Task: estimate the r²SCAN result for the Ca-Ba pair (Ca_Hf–Ba_Hf) in baddeleyite-type hafnium oxide (remark: the host may rearrange around Ba_Hf–Ca_Hf(-2); the host may rearrange around Ba_Hf(0)).
Answer: binding energy (positive if they attract) (Ba_Hf(0) + Ca_Hf(-2) → Ba_Hf–Ca_Hf(-2)) 1.01 eV

Q: What does HSE give for a vacancy of N next to interstitial H in β-Si3N4 in P63/m (remark: the host may rearrange around v_N–H_i(0))?
A: The binding energy (positive if they attract) (v_N(-1) + H_i(+1) → v_N–H_i(0)) is 2.74 eV.

Q: What does PBE0 give for the Zr-Y pair (Zr_La–Y_La) in hexagonal lanthanum oxide in P3̄m1?
A: The binding energy (positive if they attract) (Y_La(0) + Zr_La(+1) → Y_La–Zr_La(+1)) is 0.17 eV and the binding energy (positive if they attract) (Y_La(0) + Zr_La(-1) → Y_La–Zr_La(-1)) is 0.22 eV.

Task: estimate the r²SCAN result for O on N's site next to interstitial H in Si2N2O in Cmc21.
Answer: binding energy (positive if they attract) (O_N(+1) + H_i(-1) → O_N–H_i(0)) 2.74 eV

Q: What does HSE give for the vacancy-F pair (v_Sc–F_O) in cubic scandium oxide in Ia3̄ (remark: the host may rearrange around F_O–v_Sc(+1))?
A: The binding energy (positive if they attract) (F_O(+1) + v_Sc(0) → F_O–v_Sc(+1)) is 0.84 eV.

Q: What does r²SCAN give for Cd on In's site next to N on P's site in zinc-blende InP in F-43m?
A: The binding energy (positive if they attract) (Cd_In(-1) + N_P(0) → Cd_In–N_P(-1)) is 0.10 eV.

Task: estimate the r²SCAN result for the F-Cl pair (F_O–Cl_O) in monoclinic zirconia in P2₁/c.
Answer: binding energy (positive if they attract) (Cl_O(+1) + F_O(+1) → Cl_O–F_O(+2)) 0.04 eV and binding energy (positive if they attract) (Cl_O(0) + F_O(+1) → Cl_O–F_O(+1)) 0.18 eV

Q: What does r²SCAN give for the Hf-Ga pair (Hf_In–Ga_Zn) in InGaZnO₄ (IGZO) in P2/m (an ordered alloy)?
A: The binding energy (positive if they attract) (Ga_Zn(+1) + Hf_In(+1) → Ga_Zn–Hf_In(+2)) is -0.23 eV.

Task: estimate the HSE result for a C-site vacancy next to a vanadium dopant on a Si site in 4H-silicon carbide.
Answer: binding energy (positive if they attract) (V_Si(0) + v_C(+2) → V_Si–v_C(+2)) 0.65 eV, binding energy (positive if they attract) (V_Si(0) + v_C(+1) → V_Si–v_C(+1)) 2.00 eV, binding energy (positive if they attract) (V_Si(0) + v_C(0) → V_Si–v_C(0)) 2.28 eV, binding energy (positive if they attract) (V_Si(-1) + v_C(0) → V_Si–v_C(-1)) 2.57 eV and binding energy (positive if they attract) (V_Si(-1) + v_C(-1) → V_Si–v_C(-2)) 2.75 eV

Q: What does r²SCAN give for Sn on Si's site next to interstitial O in diamond cubic Si in Fd-3m?
A: The binding energy (positive if they attract) (Sn_Si(0) + O_i(0) → Sn_Si–O_i(0)) is -0.12 eV.

Task: estimate the r²SCAN result for B on Si's site next to a vacancy of O in α-quartz SiO2 in P3221.
Answer: binding energy (positive if they attract) (B_Si(-1) + v_O(+2) → B_Si–v_O(+1)) 4.78 eV, binding energy (positive if they attract) (B_Si(0) + v_O(0) → B_Si–v_O(0)) 3.16 eV and binding energy (positive if they attract) (B_Si(-1) + v_O(0) → B_Si–v_O(-1)) -0.14 eV

Task: estimate the HSE result for the F-vacancy pair (Fᵢ–v_Si) in zinc blende Si₀.₅Ge₀.₅ (an ordered alloy) (remark: v_Si–F_i(+1) can rearrange into a lower defect; F_i(+1) can rearrange into a lower defect; F_i can rearrange into a lower defect).
Answer: binding energy (positive if they attract) (Fermi level at the valence band's top) 1.51 eV